Calculations on a (010)-oriented TaNbAsP surface (Imm2) (5.1 Å film) with DFT-PBE yield a mean NN distance of 2.506 Å, a geometric slab thickness excluding atomic radii of 3.596 Å and a shortest interatomic distance of 2.448 Å.